DFT results

Crystal & Symmetry & System & Method & E$_{vac}$ − E$_F$ [eV] \\
\hline
Hf$_3$AlN(1 1 0) surface & Cmcm & slab thickness = 6.3 Å & PBEsol & 3.58 \\
LaAuAl$_3$(1 0 0) surface & I4mm & slab thickness = 4.4 Å & PBEsol & 4.17 \\